Simulation summary

H segregated to the Σ3 (112)[1$\bar{1}$0] coherent twin STGB in body-centred cubic W, with 1.36 solute atoms per square nanometre; RPBE (remark: the same calculation in r2SCAN missed its lab check); energy change on moving the solute from its most stable bulk W site to the most stable segregation site (negative if bound) -0.61 eV